Calculated properties

* LaV3O9 [C222_1]: r²SCAN+SOC spin splitting of the valence band 0.00 meV, conduction-band spin splitting Δc 25 meV